Simulation summary

compound, case, method, remark, C_Q(¹⁷O) [MHz]
"InGaZnO4 (amorphous, low density, 5.53 g/cm³)", "O atom (bonded to 4 In; 3.25 Å from the defect) at an O vacancy (charge 0; the missing O was bonded to 2 In and 2 Zn; nearest metals In at 1.6 Å, In at 1.9 Å, Zn at 2.4 Å, Zn at 3.1 Å and Ga at 3.6 Å)", HSE06 on r2SCAN geometries, such values missed their lab check; a learned potential made the glass, -1.24